Zn2EuP2 [P-3m1]
functional: r2SCAN
formation energy: -0.86 eV/atom

YbTe [Fm-3m]
functional: rVV10
remark: the same as without the splitting, since it is a metal in rVV10
highest phonon at Γ with LO-TO splitting: 113 cm⁻¹
lab value: zone-centre LO phonon 145 cm⁻¹ (IR)